Q: What does HSEsol give for filled beta-Mn-type Mo3Ni2N (remark: doubtful: the average over energy may be far from the value at the Fermi level itself, and can even change the other way)?
A: The density of states within about 0.4 eV of the Fermi level is 0.399 states/eV per atom.

Q: What does AM05 give for MoFePtNi(100) surface (I-4m2) (t_film = 7.2 Å) (remark: doubtful: it includes the strain energy of another functional's geometry)?
A: The surface energy is 2.97 J/m².